Simulation summary

Ga2PtY2 (space group #12), (010) face, d_slab = 8.5 Å
functional: vdW-DF3-opt2
remark: doubtful: the cells may differ in a second way, such as a distortion that only some of them made, so their differences needn't come from the stated change
work function φ: 3.98 eV